Relaxed structures from a DFT study of these cases:
- an O vacancy with added N near the interface of amorphous Hf0.5Zr0.5O2 on amorphous SiO2
- an O vacancy near the interface of amorphous Hf0.5Zr0.5O2 on amorphous SiO2

They can include metastable forms and reference structures, such as a clean host or a free molecule. Learned potentials proposed many of the starting structures, and made any amorphous part.

A periodic cell (Hf20NO149Si35Zr20, charge +3, net moment 2 μB), relaxed in r2SCAN:
225
Lattice="11 0 0 0 11 0 0 0 24.4819" pbc="T T T"
Hf 7.878 7.348 0.004
Zr 3.172 10.909 0.016
Si 7.75 2.325 0.108
O 6.809 3.675 0.1
O 0.351 8.786 0.381
O 1.046 3.266 0.586
O 6.781 1.207 0.88
O 9.109 2.753 0.924
Hf 4.095 7.616 0.934
Zr 10.413 4.652 0.997
O 1.568 0.141 1.212
O 8.554 5.737 1.191
O 6.027 8.022 1.269
Hf 10.663 10.423 1.343
O 8.786 8.619 1.45
Zr 7.09 9.997 1.491
O 3.799 0.779 1.834
O 8.828 0.141 1.971
Zr 2.028 2.012 2.071
O 3.07 8.982 2.22
O 4.018 3.224 2.44
O 0.402 5.857 2.351
O 3.207 6.528 2.463
O 0.051 1.391 2.646
Hf 5.53 1.851 2.567
O 7.228 2.903 2.848
Hf 7.64 4.889 2.825
O 5.641 10.73 2.929
Hf 9.185 1.902 2.986
O 9.592 4.11 3.014
O 0.141 9.053 2.978
O 5.771 5.427 3.353
Hf 1.639 7.616 3.374
Zr 9.263 8.276 3.458
O 7.554 9.344 3.475
O 1.486 3.464 3.611
Zr 3.834 4.923 3.553
Zr 3.56 10.386 3.555
O 8.144 6.601 3.917
O 2.421 0.998 3.954
Zr 0.088 4.919 4.224
O 8.375 0.767 4.505
O 5.533 1.582 4.636
O 10.851 7.066 4.556
O 2.076 5.761 4.67
O 2.697 8.633 4.784
Zr 6.574 10.377 4.895
O 10.321 2.89 5.082
O 7.487 4.416 5.12
Hf 1.329 2.173 5.24
O 3.671 3.656 5.257
Zr 6.654 6.318 5.408
O 6.116 8.306 5.433
O 4.539 10.261 5.373
O 4.519 6.245 5.505
O 9.311 8.999 5.501
O 0.357 0.44 5.676
Zr 9.343 0.036 6.155
O 10.204 5.188 6.182
Hf 4.25 8.367 6.225
Hf 4.735 2.224 6.335
Zr 8.791 3.593 6.364
Hf 2.949 5.237 6.532
Zr 10.133 7.346 6.479
O 2.677 1.392 6.678
O 8.097 6.684 6.845
O 7.333 10.72 6.753
O 1.356 3.63 6.955
O 0.655 8.614 7.056
O 8.824 1.757 7.159
O 1.222 6.187 7.28
Zr 1.284 10.56 7.273
O 6.386 2.882 7.38
O 3.562 6.882 7.684
O 3.89 3.784 7.758
O 2.982 9.519 7.823
O 4.944 0.805 7.918
O 10.292 10.633 7.948
O 6.004 5.684 8.15
O 5.271 8.723 8.052
O 9.15 4.245 8.324
Zr 7.196 1.128 8.377
Zr 0.109 4.858 8.377
Zr 2.365 2.422 8.538
Hf 1.86 7.738 8.56
O 9.919 6.792 8.722
Hf 7.92 6.012 8.85
O 1.46 0.645 8.971
Hf 4.615 10.296 9.108
Hf 5.397 3.897 9.313
Hf 5.034 7.158 9.369
O 0.912 3.368 9.537
O 6.615 10.451 9.518
O 8.848 1.244 9.774
O 1.086 6.185 9.833
O 7.054 7.521 9.81
O 0.702 9.002 9.776
O 3.78 2.514 9.95
O 6.4 2.2 9.989
Zr 10.532 10.915 9.989
O 7.243 4.56 10.092
O 3.168 7.766 10.123
O 4.273 5.439 10.186
Zr 10.57 7.522 10.641
O 9.381 9.291 10.726
Hf 8.283 2.932 10.822
O 5.19 8.715 11.035
Zr 7.373 9.294 11.005
O 4.193 10.934 11.153
O 9.954 3.906 11.321
O 0.159 1.131 11.358
Hf 2.713 6.104 11.464
O 8.964 6.576 11.491
Hf 0.641 3.038 11.631
O 2.131 4.318 11.819
Hf 4.255 1.974 11.861
N 5.192 3.848 11.974
O 0.853 7.004 12.232
Si 4.335 9.6 12.155
O 7.446 10.783 12.27
O 5.878 4.732 12.41
O 7.864 2.365 12.6
O 2.462 1.778 12.665
O 2.855 9.364 12.775
O 7.368 8.015 12.913
Si 8.511 6.809 13.024
Si 7.117 1.072 13.211
O 5.518 1.327 13.184
O 3.568 6.526 13.215
O 5.323 9.546 13.449
Si 0.366 7.005 13.809
O 9.803 7.428 13.787
O 0.557 2.76 13.94
O 7.909 5.623 13.908
Si 1.698 1.508 14.074
O 1.212 10.96 14.124
Si 6.386 8.556 14.173
Si 2.058 9.547 14.207
O 0.517 5.479 14.38
O 1.143 8.241 14.491
Si 4.332 6.268 14.611
O 7.646 0.848 14.71
O 5.654 7.241 14.72
O 4.717 4.689 14.776
O 9.447 3.846 14.947
Si 0.04 4.019 14.958
O 7.382 9.29 15.204
O 2.646 1.893 15.275
Si 8.219 4.84 15.304
O 3.104 9.667 15.41
Si 7.92 10.724 15.813
O 6.96 4.021 15.876
O 3.495 6.607 15.973
Si 5.359 3.961 16.089
O 4.909 2.426 16.33
O 9.475 10.819 16.277
O 0.607 3.824 16.434
O 8.718 5.904 16.421
Si 3.433 1.889 16.696
Si 3.474 9.886 16.966
O 5.033 9.574 17.138
O 7.13 0.034 17.177
O 0.471 1.277 17.166
O 3.357 0.44 17.347
O 4.745 4.738 17.375
Si 4.038 6.191 17.459
Si 10.082 0.536 17.608
Si 0.989 2.77 17.621
O 2.595 2.826 17.716
O 5.229 7.152 17.934
O 2.563 8.992 17.933
Si 8.861 5.79 18.037
Si 6.207 10.104 18.098
O 9.176 1.71 18.29
O 9.001 4.252 18.445
O 2.854 6.423 18.536
O 10.097 6.704 18.513
O 7.014 8.819 18.669
O 7.54 6.25 18.798
O 10.265 10.437 18.776
O 0.272 3.132 19.019
Si 6.417 7.349 18.987
Si 2.508 7.908 19.135
Si 9.652 2.993 19.171
O 5.732 10.978 19.376
O 1.047 7.897 19.758
Si 10.562 7.328 19.927
O 3.556 8.366 20.303
Si 9.645 10.171 20.251
O 9.652 8.57 20.446
O 5.883 7.18 20.503
O 8.146 10.725 20.457
Si 6.675 0.355 20.631
O 9.245 2.858 20.731
O 6.782 1.956 20.79
O 10.468 6.178 21.081
Si 4.53 7.537 21.298
O 10.564 10.96 21.334
Si 7.908 2.755 21.632
O 3.692 6.247 21.781
O 7.391 4.226 22.047
O 5.984 10.78 21.984
Si 10.587 6.588 22.645
O 5.043 8.404 22.594
Si 0.174 0.42 22.736
O 0.76 1.947 22.68
O 0.92 7.568 22.659
O 2.298 4.196 22.871
O 4.885 4.199 22.904
Si 3.599 5.178 22.993
O 1.489 10.358 22.992
O 8.128 1.954 23.052
Si 5.902 9.671 23.126
O 9.272 7.353 23.156
Si 6.4 4.599 23.275
Si 1.736 2.872 23.589
Si 1.331 8.773 23.623
O 10.747 5.342 23.685
O 6.542 6.138 23.67
O 7.316 9.311 23.843
O 10.259 0.203 24.024
O 2.926 1.879 24.114
O 2.888 8.752 24.126
O 3.644 6.008 24.377
O 5.103 10.25 24.445

A periodic cell (Hf20NO149Si35Zr20, charge +5), relaxed in r2SCAN:
225
Lattice="11 0 0 0 11 0 0 0 24.4819" pbc="T T T"
Si 7.765 2.3 0.116
O 6.834 3.668 0.171
O 0.349 8.764 0.341
O 1.061 3.247 0.564
O 6.797 1.175 0.881
O 9.132 2.723 0.922
Hf 4.111 7.603 0.908
Zr 10.457 4.639 0.965
O 8.603 5.709 1.139
O 1.597 0.114 1.181
O 6.04 8.011 1.279
Hf 10.688 10.398 1.294
O 8.804 8.573 1.433
Zr 7.101 9.945 1.475
O 3.82 0.739 1.817
O 8.855 0.101 1.949
Zr 2.052 1.984 2.03
O 3.064 8.926 2.259
O 4.051 3.196 2.423
O 0.43 5.85 2.353
Hf 5.555 1.809 2.522
O 3.242 6.483 2.461
O 0.088 1.368 2.64
Hf 7.667 4.831 2.724
O 7.254 2.855 2.854
O 5.657 10.678 2.926
Hf 9.213 1.859 2.951
O 9.607 4.09 2.996
O 0.17 9.011 2.959
O 5.81 5.38 3.364
Hf 1.675 7.591 3.37
Zr 9.304 8.229 3.42
Zr 3.855 4.884 3.533
O 7.591 9.291 3.471
Zr 3.588 10.354 3.544
O 1.514 3.446 3.593
O 2.463 0.977 3.943
O 8.174 6.541 3.854
Zr 0.107 4.892 4.194
O 8.415 0.704 4.483
O 5.575 1.53 4.603
O 10.873 7.032 4.571
O 2.097 5.727 4.69
O 2.727 8.592 4.827
Zr 6.604 10.325 4.868
O 10.361 2.857 5.065
O 7.515 4.372 5.133
Hf 1.357 2.136 5.211
O 3.65 3.592 5.252
Zr 6.684 6.27 5.3
O 6.131 8.266 5.435
O 4.562 10.24 5.401
O 4.552 6.192 5.523
O 9.348 8.943 5.509
O 0.413 0.379 5.671
Zr 9.401 10.992 6.096
Hf 4.715 2.136 6.243
O 10.251 5.154 6.198
Hf 4.283 8.327 6.227
Zr 8.849 3.576 6.334
Hf 2.958 5.206 6.519
Zr 10.146 7.3 6.479
O 2.709 1.335 6.663
O 7.38 10.655 6.729
O 8.089 6.599 6.861
O 1.369 3.548 7.01
O 8.865 1.715 7.106
O 0.709 8.524 7.112
O 6.399 2.857 7.316
Zr 1.323 10.492 7.28
O 1.257 6.096 7.387
O 3.914 3.766 7.738
O 3.584 6.856 7.705
O 4.955 0.829 7.931
O 10.348 10.563 7.939
O 2.985 9.463 7.997
O 5.28 8.71 8.105
Zr 7.271 1.044 8.298
O 5.962 5.675 8.25
O 9.164 4.18 8.354
Zr 2.432 2.375 8.515
Zr 0.127 4.768 8.454
Hf 1.868 7.649 8.628
O 9.915 6.765 8.77
Hf 7.94 6.02 8.87
O 1.493 0.613 8.984
Hf 5.574 3.729 9.05
Hf 4.63 10.34 9.157
Hf 5.076 7.173 9.358
O 6.639 10.44 9.491
O 1.055 3.329 9.601
O 8.903 1.152 9.684
O 6.564 2.199 9.879
O 3.922 2.575 9.934
O 1.027 6.091 9.939
O 7.038 7.523 9.868
O 0.736 8.915 9.874
Zr 10.556 10.87 9.963
O 7.284 4.532 10.08
O 3.213 7.348 10.215
Hf 8.435 2.922 10.675
O 4.628 5.244 10.654
Zr 10.512 7.476 10.679
O 9.355 9.295 10.737
O 5.03 8.89 10.945
Zr 7.357 9.366 11.04
O 4.112 0.125 11.186
O 10.068 3.997 11.192
O 0.014 1.204 11.328
Hf 2.555 6.025 11.611
O 8.906 6.605 11.576
Hf 0.654 3.003 11.666
N 5.14 4.406 11.748
Hf 3.979 2.188 11.886
O 2.454 4.046 11.867
Si 4.241 9.758 12.143
O 7.31 10.933 12.203
O 0.785 6.902 12.305
O 5.902 4.917 12.439
O 7.957 2.462 12.471
O 2.275 1.603 12.671
O 2.783 9.429 12.779
O 7.311 8.111 12.936
O 5.497 1.777 12.995
Si 7.054 1.278 13.102
Si 8.439 6.885 13.099
O 3.474 6.512 13.276
O 5.273 9.702 13.395
Si 0.296 6.989 13.893
O 9.754 7.467 13.854
O 0.482 2.753 13.957
O 7.809 5.717 13.985
Si 1.567 1.451 14.133
Si 6.301 8.702 14.168
Si 2.002 9.544 14.244
O 1.079 10.91 14.223
O 0.466 5.455 14.417
O 1.133 8.206 14.513
O 7.466 1.007 14.63
Si 4.276 6.356 14.681
O 5.539 7.399 14.694
O 4.741 4.791 14.781
O 9.359 3.869 14.906
Si 10.95 4.003 14.993
O 2.602 1.89 15.238
O 7.3 9.453 15.166
Si 8.172 4.883 15.346
O 3.074 9.67 15.417
Si 7.803 10.91 15.76
O 6.925 4.063 15.931
O 3.454 6.654 16.042
Si 5.323 4.012 16.112
O 9.361 10.996 16.205
O 4.846 2.479 16.271
O 8.744 5.917 16.443
O 0.499 3.81 16.465
Si 3.388 1.917 16.671
Si 3.457 9.91 16.976
O 7.017 0.186 17.132
O 5.018 9.6 17.114
O 0.428 1.278 17.175
O 3.338 0.471 17.322
O 4.691 4.762 17.397
Si 4.025 6.231 17.525
Si 10.001 0.586 17.589
Si 0.941 2.766 17.648
O 2.546 2.855 17.681
O 5.248 7.173 17.946
O 2.574 9.028 17.974
Si 8.89 5.83 18.064
Si 6.185 10.175 18.062
O 9.131 1.764 18.301
O 8.998 4.301 18.502
O 10.15 6.731 18.494
O 2.858 6.47 18.609
O 7.044 8.897 18.571
O 10.146 10.437 18.713
O 7.58 6.34 18.809
Si 6.455 7.439 18.967
O 0.253 3.125 19.056
Si 9.63 3.02 19.207
Si 2.508 7.961 19.192
O 5.706 10.988 19.376
O 1.039 7.979 19.79
Si 10.571 7.359 19.92
Si 9.606 10.175 20.224
O 3.547 8.394 20.373
O 9.621 8.575 20.43
O 5.935 7.328 20.494
O 8.116 10.731 20.484
Si 6.641 0.354 20.641
O 6.744 1.953 20.818
O 9.219 2.861 20.761
O 10.497 6.183 21.051
Si 4.565 7.548 21.308
O 10.567 10.96 21.282
Si 7.879 2.746 21.65
O 3.797 6.197 21.743
O 5.942 10.751 21.982
O 7.377 4.214 22.097
O 0.791 1.928 22.648
Si 10.63 6.566 22.616
O 0.97 7.535 22.647
Si 0.189 0.405 22.686
O 5.049 8.36 22.656
O 2.31 4.19 22.838
O 4.884 4.155 22.99
Si 3.616 5.163 22.976
O 1.502 10.339 22.952
O 8.108 1.933 23.062
O 9.309 7.326 23.129
Si 5.91 9.65 23.131
Si 6.396 4.577 23.332
Si 1.753 2.865 23.557
Si 1.349 8.761 23.596
O 10.786 5.319 23.659
O 6.531 6.118 23.721
O 7.335 9.297 23.835
O 10.285 0.194 23.989
O 2.943 1.888 24.12
O 2.893 8.765 24.142
O 3.614 6.024 24.346
Hf 7.915 7.331 24.443
Zr 3.196 10.91 24.446
O 5.122 10.23 24.461

A periodic cell (Hf20NO149Si35Zr20, charge +4, net moment 1 μB), relaxed in r2SCAN:
225
Lattice="11 0 0 0 11 0 0 0 24.4819" pbc="T T T"
Hf 7.884 7.329 0
Si 7.746 2.311 0.107
O 6.8 3.657 0.116
O 0.345 8.772 0.361
O 1.042 3.257 0.576
O 6.783 1.189 0.884
O 9.11 2.737 0.917
Hf 4.095 7.609 0.924
Zr 10.417 4.641 0.992
O 1.576 0.127 1.191
O 8.558 5.72 1.198
O 6.027 8.01 1.277
Hf 10.671 10.406 1.314
O 8.789 8.592 1.451
Zr 7.091 9.969 1.487
O 3.803 0.759 1.823
O 8.836 0.119 1.952
Zr 2.033 1.998 2.05
O 3.06 8.952 2.246
O 4.031 3.212 2.431
O 0.407 5.845 2.357
Hf 5.538 1.832 2.543
O 3.221 6.503 2.462
O 0.062 1.381 2.638
Hf 7.652 4.872 2.833
O 7.232 2.888 2.853
O 5.643 10.704 2.928
Hf 9.19 1.878 2.956
O 9.6 4.088 3.016
O 0.155 9.03 2.969
O 5.784 5.406 3.396
Hf 1.66 7.607 3.38
Zr 9.283 8.254 3.45
Zr 3.843 4.902 3.546
O 7.572 9.324 3.481
O 1.501 3.455 3.602
Zr 3.571 10.37 3.554
O 2.437 0.988 3.948
O 8.156 6.588 3.93
Zr 0.1 4.901 4.215
O 8.403 0.741 4.49
O 5.553 1.556 4.618
O 10.87 7.045 4.569
O 2.091 5.742 4.686
O 2.709 8.614 4.815
Zr 6.587 10.358 4.884
O 10.362 2.887 5.098
O 7.527 4.411 5.132
Hf 1.357 2.161 5.232
O 3.655 3.627 5.258
Zr 6.675 6.303 5.423
O 4.55 10.246 5.387
O 4.535 6.235 5.543
O 6.133 8.29 5.456
O 9.357 8.98 5.505
O 0.396 0.418 5.679
Zr 9.382 0.015 6.116
O 10.239 5.169 6.215
Hf 4.271 8.355 6.245
Hf 4.745 2.198 6.294
Zr 8.829 3.591 6.368
Hf 2.957 5.227 6.532
Zr 10.169 7.326 6.485
O 2.7 1.367 6.68
O 7.369 10.693 6.73
O 8.14 6.68 6.876
O 1.379 3.596 7.005
O 8.862 1.739 7.129
O 0.696 8.582 7.1
O 6.408 2.894 7.32
O 1.24 6.158 7.331
Zr 1.314 10.538 7.284
O 3.918 3.778 7.746
O 3.578 6.86 7.726
O 4.965 0.823 7.915
O 2.986 9.495 7.927
O 10.327 10.598 7.946
O 6.043 5.704 8.144
O 5.269 8.72 8.088
Zr 7.239 1.109 8.318
O 9.167 4.207 8.374
Zr 0.136 4.807 8.417
Zr 2.42 2.399 8.529
Hf 1.871 7.698 8.608
O 9.957 6.776 8.779
Hf 7.957 6.059 8.891
O 1.482 0.634 8.993
Hf 4.638 10.328 9.141
Hf 5.508 3.872 9.18
Hf 5.035 7.139 9.378
O 6.641 10.469 9.489
O 1.007 3.34 9.587
O 8.884 1.194 9.713
O 6.541 2.264 9.879
O 3.891 2.533 9.941
O 1.103 6.09 9.887
O 7.02 7.537 9.858
O 0.72 8.945 9.851
Zr 10.532 10.882 9.97
O 7.283 4.601 10.113
O 3.173 7.579 10.207
O 4.416 5.338 10.287
Hf 8.402 2.956 10.701
Zr 10.579 7.476 10.693
O 9.37 9.284 10.748
O 5.101 8.867 10.968
Zr 7.362 9.353 11.008
O 4.123 0.084 11.182
O 0.027 1.187 11.341
O 10.05 3.976 11.275
Hf 2.733 5.96 11.455
O 8.921 6.588 11.509
Hf 0.66 2.996 11.661
O 2.477 3.987 11.841
Hf 3.958 2.153 11.891
N 5.36 3.986 12.035
Si 4.271 9.724 12.141
O 0.876 6.846 12.248
O 7.324 10.899 12.211
O 7.906 2.451 12.49
O 6.01 4.785 12.514
O 2.265 1.554 12.677
O 2.81 9.416 12.782
O 7.354 8.085 12.917
O 5.473 1.685 13.027
Si 8.492 6.866 13.042
Si 7.047 1.229 13.11
O 3.553 6.465 13.19
O 5.289 9.654 13.411
Si 0.373 6.941 13.816
O 9.832 7.448 13.754
O 0.484 2.714 13.969
O 7.885 5.705 13.96
Si 1.565 1.411 14.136
Si 6.334 8.649 14.148
Si 2.025 9.51 14.234
O 1.084 10.867 14.239
O 0.485 5.418 14.387
O 1.184 8.152 14.488
O 7.474 0.961 14.639
Si 4.304 6.307 14.617
O 5.589 7.328 14.663
O 4.724 4.733 14.767
O 9.377 3.847 14.937
Si 10.971 3.98 14.983
O 2.608 1.857 15.237
O 7.318 9.399 15.171
Si 8.195 4.88 15.337
O 3.091 9.651 15.414
Si 7.811 10.859 15.761
O 6.929 4.067 15.9
O 3.482 6.633 15.982
Si 5.327 3.986 16.096
O 9.368 10.958 16.212
O 4.862 2.45 16.275
O 8.74 5.92 16.444
O 0.528 3.806 16.459
Si 3.398 1.893 16.665
Si 3.454 9.892 16.973
O 7.025 0.134 17.135
O 5.007 9.567 17.145
O 0.43 1.268 17.16
O 3.347 0.451 17.326
O 4.689 4.739 17.376
Si 4.036 6.217 17.472
Si 10.01 0.568 17.584
Si 0.952 2.753 17.635
O 2.558 2.83 17.679
O 5.27 7.139 17.906
O 2.539 9.02 17.953
Si 8.891 5.815 18.063
Si 6.183 10.143 18.078
O 9.136 1.745 18.294
O 9.008 4.28 18.479
O 10.147 6.714 18.509
O 2.867 6.464 18.555
O 7.032 8.865 18.603
O 10.17 10.432 18.719
O 7.585 6.311 18.822
O 0.261 3.107 19.044
Si 6.444 7.398 18.966
Si 9.637 3.004 19.195
Si 2.505 7.942 19.163
O 5.713 10.978 19.381
O 1.051 7.928 19.794
Si 10.57 7.341 19.935
Si 9.62 10.174 20.228
O 3.556 8.393 20.326
O 9.639 8.575 20.435
O 5.9 7.258 20.48
O 8.125 10.724 20.473
Si 6.652 0.351 20.64
O 9.228 2.855 20.75
O 6.758 1.951 20.8
O 10.469 6.181 21.078
Si 4.544 7.548 21.296
O 10.568 10.966 21.289
Si 7.887 2.746 21.641
O 3.73 6.231 21.752
O 5.961 10.765 21.989
O 7.376 4.217 22.064
Si 10.595 6.576 22.644
O 5.045 8.381 22.619
Si 0.176 0.41 22.702
O 0.77 1.936 22.663
O 0.936 7.545 22.66
O 2.291 4.199 22.854
O 4.872 4.184 22.927
Si 3.596 5.177 22.976
O 1.49 10.344 22.964
O 8.113 1.936 23.054
Si 5.903 9.657 23.133
O 9.279 7.341 23.157
Si 6.387 4.584 23.294
Si 1.734 2.872 23.573
Si 1.335 8.766 23.61
O 10.746 5.328 23.682
O 6.533 6.122 23.691
O 7.319 9.298 23.847
O 10.266 0.188 23.997
O 2.928 1.889 24.116
O 2.886 8.761 24.135
O 3.624 6.022 24.355
O 5.105 10.236 24.455
Zr 3.179 10.915 24.469

A periodic cell (Hf20NO149Si35Zr20, charge +5), relaxed in r2SCAN:
225
Lattice="11 0 0 0 11 0 0 0 24.4819" pbc="T T T"
Si 7.757 2.3 0.11
O 6.817 3.655 0.139
O 0.362 8.752 0.351
O 1.058 3.244 0.569
O 6.793 1.175 0.882
O 9.121 2.723 0.923
Hf 4.109 7.593 0.915
Zr 10.441 4.628 0.977
O 1.586 0.113 1.181
O 8.585 5.706 1.171
O 6.039 8 1.277
Hf 10.681 10.383 1.292
O 8.805 8.573 1.439
Zr 7.097 9.944 1.475
O 3.808 0.737 1.824
O 8.848 0.098 1.945
Zr 2.04 1.979 2.039
O 3.056 8.919 2.255
O 4.043 3.193 2.435
O 0.422 5.831 2.365
Hf 5.547 1.807 2.527
O 3.237 6.473 2.46
O 0.076 1.367 2.648
Hf 7.664 4.842 2.778
Hf 9.198 1.853 2.948
O 7.24 2.864 2.858
O 5.648 10.674 2.92
O 9.603 4.077 3.011
O 0.164 8.999 2.964
O 5.804 5.386 3.4
Hf 1.669 7.579 3.368
Zr 9.294 8.227 3.432
Zr 3.854 4.881 3.545
O 7.584 9.293 3.472
Zr 3.574 10.346 3.545
O 1.5 3.436 3.607
O 8.166 6.551 3.9
O 2.445 0.966 3.952
Zr 0.098 4.878 4.211
O 8.407 0.704 4.486
O 5.56 1.52 4.605
O 10.868 7.014 4.579
O 2.094 5.716 4.692
O 2.715 8.579 4.822
Zr 6.589 10.323 4.863
O 10.352 2.861 5.093
O 7.53 4.382 5.142
Hf 1.342 2.125 5.219
O 3.646 3.592 5.265
Zr 6.679 6.273 5.364
O 6.128 8.26 5.438
O 4.551 10.224 5.392
O 4.541 6.196 5.543
O 9.359 8.95 5.507
O 0.391 0.377 5.683
Zr 9.377 10.986 6.106
O 10.238 5.134 6.249
Hf 4.274 8.322 6.232
Hf 4.717 2.141 6.257
Zr 8.829 3.567 6.363
Hf 2.947 5.199 6.526
Zr 10.169 7.301 6.48
O 2.681 1.329 6.681
O 7.361 10.654 6.722
O 8.133 6.653 6.881
O 1.365 3.552 7.026
O 8.846 1.711 7.122
O 0.701 8.544 7.114
O 6.367 2.856 7.291
Zr 1.312 10.504 7.289
O 1.239 6.114 7.359
O 3.586 6.82 7.732
O 3.9 3.756 7.758
O 4.932 0.804 7.934
O 2.981 9.458 7.943
O 10.335 10.563 7.954
O 5.27 8.685 8.09
O 6.055 5.652 8.18
Zr 7.211 1.067 8.282
O 9.121 4.167 8.422
Zr 2.428 2.367 8.524
Zr 0.129 4.775 8.45
Hf 1.876 7.658 8.616
O 9.961 6.744 8.804
Hf 7.976 6.054 8.875
O 1.481 0.607 9.018
Hf 5.508 3.828 9.115
Hf 4.619 10.289 9.136
Hf 5.054 7.113 9.376
O 6.613 10.451 9.487
O 1.055 3.33 9.611
O 8.842 1.08 9.658
O 6.612 2.309 9.842
O 1.112 6.059 9.91
O 7.039 7.517 9.861
O 0.732 8.912 9.871
O 3.928 2.526 9.954
Zr 10.531 10.862 9.959
O 7.295 4.614 10.237
O 3.197 7.503 10.214
O 4.529 5.284 10.382
Hf 8.514 2.871 10.644
Zr 10.592 7.448 10.717
O 9.378 9.278 10.759
O 5.099 8.843 10.976
Zr 7.37 9.371 11.011
O 4.077 0.047 11.179
O 10.073 4.065 11.194
O 10.821 1.328 11.28
Hf 2.756 5.925 11.48
O 8.932 6.629 11.586
Hf 0.638 3.039 11.673
N 6.299 5.305 11.822
Hf 3.864 2.063 11.87
O 2.545 3.931 11.879
Si 4.256 9.69 12.143
O 7.285 10.945 12.18
O 0.897 6.822 12.27
O 7.95 2.467 12.435
O 6.143 4.483 12.531
O 2.137 1.47 12.602
O 2.801 9.383 12.79
O 5.471 1.831 12.911
O 7.387 8.16 12.954
Si 7.02 1.29 13.063
Si 8.521 6.941 13.115
O 3.594 6.476 13.176
O 5.283 9.701 13.402
Si 0.404 6.917 13.846
O 9.874 7.462 13.829
O 0.459 2.69 13.964
O 7.855 5.779 13.999
Si 1.518 1.366 14.111
Si 6.334 8.719 14.162
O 1.058 10.818 14.25
Si 2.033 9.483 14.255
O 0.513 5.381 14.377
O 1.237 8.104 14.525
O 7.398 1.027 14.606
Si 4.33 6.346 14.619
O 4.802 4.785 14.725
O 5.591 7.39 14.655
O 9.358 3.873 14.866
Si 10.95 3.963 14.977
O 2.629 1.824 15.143
O 7.301 9.477 15.182
Si 8.205 4.905 15.348
O 3.112 9.658 15.413
Si 7.772 10.951 15.753
O 6.951 4.081 15.915
O 3.498 6.643 15.975
Si 5.345 4.006 16.071
O 9.334 0.053 16.184
O 4.857 2.474 16.19
O 0.461 3.789 16.463
O 8.799 5.911 16.451
Si 3.4 1.906 16.589
Si 3.465 9.913 16.975
O 6.992 0.206 17.133
O 0.439 1.258 17.155
O 5.015 9.583 17.153
O 3.36 0.482 17.286
O 4.686 4.741 17.347
Si 4.061 6.23 17.467
Si 10 0.591 17.578
Si 0.953 2.746 17.624
O 2.556 2.857 17.583
O 5.316 7.134 17.877
O 2.549 9.052 17.961
Si 8.941 5.83 18.074
Si 6.19 10.177 18.077
O 9.154 1.773 18.308
O 9.048 4.304 18.522
O 2.897 6.492 18.549
O 10.203 6.728 18.498
O 7.054 8.898 18.574
O 10.139 10.43 18.69
O 7.635 6.352 18.811
Si 6.48 7.426 18.944
O 0.298 3.097 19.051
Si 9.673 3.017 19.22
Si 2.53 7.966 19.166
O 5.72 10.988 19.393
O 1.081 7.949 19.809
Si 10.604 7.351 19.932
Si 9.625 10.173 20.215
O 3.585 8.405 20.328
O 9.659 8.575 20.426
O 5.93 7.281 20.456
O 8.133 10.718 20.486
Si 6.665 0.358 20.649
O 6.785 1.958 20.802
O 9.264 2.857 20.773
O 10.5 6.178 21.062
Si 4.575 7.548 21.283
O 10.589 10.965 21.265
Si 7.913 2.747 21.649
O 3.774 6.22 21.736
O 5.97 10.778 22
O 7.404 4.215 22.084
Si 10.624 6.561 22.629
O 5.07 8.374 22.614
Si 0.194 0.398 22.683
O 0.793 1.922 22.657
O 0.968 7.524 22.657
O 2.312 4.19 22.844
O 4.892 4.17 22.936
Si 3.618 5.169 22.961
O 1.506 10.329 22.954
O 8.124 1.928 23.061
O 9.306 7.326 23.141
Si 5.917 9.655 23.127
Si 6.403 4.576 23.305
Si 1.755 2.864 23.564
Si 1.356 8.751 23.601
O 10.77 5.312 23.672
O 6.541 6.115 23.702
O 7.335 9.291 23.842
O 10.283 0.171 23.98
O 2.946 1.884 24.122
O 2.904 8.755 24.136
O 3.634 6.017 24.34
Hf 7.909 7.322 24.456
O 5.119 10.225 24.456
Zr 3.193 10.907 24.452
